Computed values

- SrMg3Se4 (space group Pm-3m): rev-vdW-DF2 enthalpy of mixing ΔH_mix from the Fm-3m end members MgSe and SrSe 124.1 meV atom⁻¹